First-principles data

diamond cubic elemental silicon, As interstitial defect, net spin 1 μB at charge 0 and 0 μB at charge -1 by r2SCAN (remark: such energies were too low in their lab check) => vertical transition energy for radiative electron capture, initial charge state 0 0.14 eV, vertical photoionization energy for electron emission from charge state -1 0.35 eV, vertical photoluminescence energy for hole capture at charge -1 0.42 eV, vertical optical ionization energy, hole to the valence band, initial charge state 0 0.63 eV
gas-phase dissociative ionization e⁻ + AlCl2(hfac) → AlCl(hfac)⁺ + Cl + 2 e⁻, hfac: hexafluoroacetylacetonato by PBE0-D3(BJ)//ωB97X-D3(BJ) (remark: not checked against measurements) => thermochemical threshold Eth(0 K) 11.81 eV
NaCl-type Al0.67Sc0.33N with calcium substituting for 18.8% of the cations and charge-balancing vacancies at 6.25% of the nitrogen positions, stress-free, one quasi-random Al23Sc16Ca9N45 cell by HSE06 on r2SCAN+rVV10 geometries (remark: this method missed its lab check) => calculated E_gap (counting any defect levels) 1.78 eV
(100)-oriented Si0.5Ge0.5 in the 2×1 dimer reconstruction with one chemisorbed H at every dimer atom, O atom (in ClMoO2; bonded to Mo; one of 2 alike) of the adsorbed product of the step Si-H* + MoO2Cl2 → Si-MoO2Cl* + HCl, coverage 0.82 per nm² by r2SCAN ΔSCF on r2SCAN+rVV10 geometries (remark: not checked against measurements; one random arrangement of the alloy; the product may have lower forms; less sure, as electrons probably drifted into a level that the hole pulls down) => O 1s binding energy shift relative to O bonded to Mo in gas-phase MoO2Cl2 -3.32 eV, electronic relaxation part of the oxygen 1s XPS shift, referenced to O attached to Mo in MoO2Cl2 vapour -2.45 eV